First-principles data

* Ni2MgP2 in #139, (100) slab, film thickness 11.5 Å: DFT (r2SCAN) average nearest-neighbour interatomic distance 2.298 Å, film thickness (nucleus to nucleus) 9.797 Å, min. internuclear distance 2.153 Å